DFT results

formula, symmetry, functional, magnetic moment [μB per atom]
Na6CrO4(O2)2, P21/m, DFT-HSE06, 0.0